crystal & space group & system & method & remark & result \\
\hline
WVSe2S2 & P-6m2 & - & r2SCAN meta-GGA & - & shear modulus 25 GPa; Young's modulus 60 GPa \\
MoCrLaCaO6 & Pc & - & HSE06 hybrid DFT & - & calculated least direct gap 1.62 eV; density 5.94 g/cm³; energy above competing phases 34 meV/atom \\
Cd3BeSe4 & I-42m & - & G0W0 with spin-orbit coupling & - & calculated band gap 2.23 eV \\
Zr3Bi & I-4 & - & r2SCAN meta-GGA & - & magnetic moment 0.00 μB/atom \\
RhSbAs & P21/c & - & r2SCAN meta-GGA & - & shear modulus 81 GPa; Young's modulus 202 GPa \\
BaGeTeO6 & P312 & - & HSE06 hybrid DFT & - & calculated least direct gap 5.29 eV; density 5.47 g/cm³ \\
AuPd2Mg & Fm-3m & (331) surface & r2SCAN meta-GGA & perhaps lowered by a distortion & surface energy 1.33 J/m2 \\
Cu2YKO4 & P4/mmm & - & r2SCAN meta-GGA & - & bulk modulus 99 GPa \\
Co3Fe2Mn & P4/mmm & (110) surface, slab: large & r2SCAN meta-GGA & - & adsorption energy of S by r2SCAN -2.77 eV \\
MnP4O11 & P21/c & - & r2SCAN+U & the magnetic order is undecided & magnetic moment 0.00 μB/atom \\
Zr3NbC4 & R-3m & interstitial H & r2SCAN meta-GGA & - & binding energy of one added H atom -0.77 eV; volume that one added H atom takes up 2.5 Å³; change of the cell's net moment with one H atom added 0.00 μB \\
gadolinium aluminum garnet (GAG) & - & - & r2SCAN meta-GGA & - & bulk modulus 185 GPa \\